| Compound | Symmetry | Case | Theory | Remark | Calculated E_gap [eV] |
|---|---|---|---|---|---|
| BiSbTe3 | No. 160 | two-dimensional crystal, 2L | HSE06@PBE | - | 0.69 |
| pyrite platinum diphosphide | - | (001) surface plane, 11.4 Å thick | HSE06@PBE | doubtful: the step to a band edge, which was taken from another method's bands, may not hold here | 0.41 |